Computed values

CsCoSbCl6 in P312 was studied in r2SCAN+U+rVV10 shifted to the HSE06 gap, where its real part of the refractive index at 589 nm with the electric field perpendicular to c equals 1.90 and its refractive index nc at 589 nm equals 1.85.